Calculated properties

When an ordered monolayer of the thiol C10H5F17S (R-SH → RS* + H*, R = 1H,1H,2H,2H-perfluorodecyl, H* on a surface anion) on bare tetragonal SrTiO3(001), SrO-ended (2.2 molecules per nm², 2 per cell) is calculated with r2SCAN+rVV10 on rev-vdW-DF2 geometries (remark: this kind of calculation missed its lab check; such changes were mostly too negative), the change in work function on coating (the step in the vacuum level, with no band bending) is 1.99 eV.
We ran BEEF-vdW on rev-vdW-DF2 geometries on an ordered monolayer of the amine C4H11N (R-NH2 → RNH2*, R = butyl) on (001) face of bare monoclinic ZrO2 (packing density 2.48 molecules/nm², 2 per supercell) (remark: this kind of calculation missed its lab check; such changes were mostly too negative; the surface may rebuild to a lower form; includes a rearrangement of the surface) and found that its change in work function on coating (the step in the vacuum level, with no band bending) is -1.49 eV.
We ran r2SCAN+rVV10 on rev-vdW-DF2 geometries on an ordered monolayer of the sulfonic acid C12H26O3S (R-SO3H → RSO3* + H*, R = dodecyl, H* on a surface anion) on clean RuO2(110) (packing density 2.55 molecules/nm², 1 per supercell) (remark: this kind of calculation missed its lab check; r2SCAN+rVV10's magnetism here may be an artefact; such changes were mostly too negative; without spin, though the layer may be magnetic) and found that its change in work function on coating is -1.00 eV.
We ran BEEF-vdW on rev-vdW-DF2 geometries on an ordered monolayer of the amine C4H11N (R-NH2 → RNH2*, R = butyl) on bare Re(0001) (5.08 molecules per nm², 1 per cell) (remark: this kind of calculation missed its lab check; such changes were mostly too negative) and found that its change in work function on coating is -3.01 eV.
When an ordered monolayer of the phosphonic acid C6H7O3P (R-PO(OH)2 → RPO3H* + ½ H2, R = phenyl) on clean Ta(110) (packing density 4.35 molecules/nm², 2 per supercell) is calculated with optB88-vdW on rev-vdW-DF2 geometries (remark: this kind of calculation missed its lab check; such changes were mostly too negative; noisy by about 0.05 eV; a ring has leant over, and binds through its carbons; a proton has passed between the heads, so the equation gives their average form), the change in work function on coating is -1.15 eV.
We ran r2SCAN+rVV10 on rev-vdW-DF2 geometries on an ordered monolayer of the aminosilane C12H29NSi (O-H* + R-SiMe2(NMe2) → O-SiMe2R* + HNMe2, R = octyl) on hydroxylated monoclinic HfO2(001) surface carrying 7.6 bridging OH per nm² (packing density 2.53 molecules/nm², 2 per supercell) (remark: this kind of calculation missed its lab check; such changes were mostly too negative) and found that its change in work function on coating (the step in the vacuum level, with no band bending) is -0.35 eV.
We ran BEEF-vdW on rev-vdW-DF2 geometries on an ordered monolayer of the carboxylic acid C19H38O2 (R-COOH → RCOO* + ½ H2, R = octadecyl) on clean Pt(111) (packing density 3.75 molecules/nm², 1 per supercell) (remark: this kind of calculation missed its lab check; such changes were mostly too negative) and found that its change in work function on coating is -1.66 eV.
When an ordered monolayer of the sulfonic acid C18H38O3S (R-SO3H → RSO3* + H*, R = octadecyl, H* on a surface anion) on clean AlN(10-10) (packing density 4.32 molecules/nm², 2 per supercell) is calculated with BEEF-vdW on rev-vdW-DF2 geometries (remark: this kind of calculation missed its lab check; such changes were mostly too negative), the change in work function on coating (the step in the vacuum level, with no band bending) is -0.61 eV.
When an ordered monolayer of C6H6O (R-OH → RO* + ½ H2, R = phenyl) on bare RuAl(110) (3.99 molecules per nm², 2 per cell) is calculated with rev-vdW-DF2 (remark: this kind of calculation missed its lab check; r2SCAN+rVV10's magnetism here may be an artefact; such changes were mostly too negative), the change in work function on coating is -1.28 eV.
When an ordered monolayer of the phosphonic acid C10H6F17O3P (R-PO(OH)2 → RPO3* + H2, R = 1H,1H,2H,2H-perfluorodecyl) on bare NiAl(110) (2.47 molecules per nm², 2 per cell) is calculated with optB88-vdW on rev-vdW-DF2 geometries (remark: this kind of calculation missed its lab check; such changes were mostly too negative; noisy by about 0.05 eV), the change in work function on coating is -0.16 eV.
When an ordered monolayer of the phosphonic acid C11H23O3P (R-PO(OH)2 → RPO3H* + H*, R = undec-10-enyl, H* on a surface anion) on bare rutile TiO2(110) (packing density 5.23 molecules/nm², 2 per supercell) is calculated with optB88-vdW on rev-vdW-DF2 geometries (remark: this kind of calculation missed its lab check; sensitive to the slab's thickness; such changes were mostly too negative; not every molecule is bonded to the surface; protons moved, so the layer isn't quite the equation's product), the change in work function on coating (the step in the vacuum level, with no band bending) is -1.16 eV.
When an ordered monolayer of the thiol C6H6S (R-SH → RS* + ½ H2, R = phenyl) on clean Al(111) (packing density 4.84 molecules/nm², 2 per supercell) is calculated with optB88-vdW on rev-vdW-DF2 geometries (remark: this kind of calculation missed its lab check; such changes were mostly too negative; noisy by about 0.05 eV; a thicker slab binds a little more weakly), the change in work function on coating is -0.74 eV.
When an ordered monolayer of the aminosilane C10H12F5NSi (O-H* + R-SiMe2(NMe2) → O-SiMe2R* + HNMe2, R = pentafluorophenyl) on (0001) plane of low quartz (α-SiO2) with a silanol number of 9.7 OH/nm² (all geminal) (packing density 3.25 molecules/nm², 2 per supercell) is calculated with optB88-vdW on rev-vdW-DF2 geometries (remark: this kind of calculation missed its lab check; such changes were mostly too negative; includes a rearrangement of the surface), the change in work function on coating (the step in the vacuum level, with no band bending) is 0.09 eV.
When an ordered monolayer of the thiol C10H5F17S (R-SH → RS* + H*, R = 1H,1H,2H,2H-perfluorodecyl, H* on a surface anion) on clean hexagonal La2O3(0001) slab (packing density 2.49 molecules/nm², 1 per supercell) is calculated with rev-vdW-DF2 (remark: this kind of calculation missed its lab check; such changes were mostly too negative; includes a rearrangement of the surface), the change in work function on coating (the step in the vacuum level, with no band bending) is -0.02 eV.
When an ordered monolayer of the aminosilane C16H21NSi (O-H* + R-SiMe2(NMe2) → O-SiMe2R* + HNMe2, R = biphenyl-4-yl) on hexagonal 4H-SiC(0001) with one OH per top-layer Si (packing density 2.04 molecules/nm², 1 per supercell) is calculated with r2SCAN+rVV10 on rev-vdW-DF2 geometries (remark: this kind of calculation missed its lab check; on the hexagonally stacked one of this polytype's two terraces; such changes were mostly too negative; the uncoated slab has two close forms, which differ in work function; the reference surface relaxed to a lower form), the change in work function on coating (the step in the vacuum level, with no band bending) is -0.46 eV.
When an ordered monolayer of the phosphonic acid C7H9O3P (R-PO(OH)2 → RPO3H* + ½ H2, R = benzyl) on clean Au(111) (packing density 3.92 molecules/nm², 2 per supercell) is calculated with optB88-vdW on rev-vdW-DF2 geometries (remark: this kind of calculation missed its lab check; such changes were mostly too negative; noisy by about 0.05 eV; without the herringbone reconstruction), the change in work function on coating is -0.63 eV.